[r²SCAN] silicon carbide (SiC) (#186), Sc_Si at an a-type edge threading dislocation, polytype 4H, 1/3⟨11-20⟩(1-100) slip system, ξ = [0001], minimum-energy core among those found, linear defect density of 1 per 10.1 Å (remark: not checked against measurements): transition level above the bulk valence band (0/-1, at the core) = 0.74 eV, transition level above the bulk valence band (0/-1, in the bulk) = 0.20 eV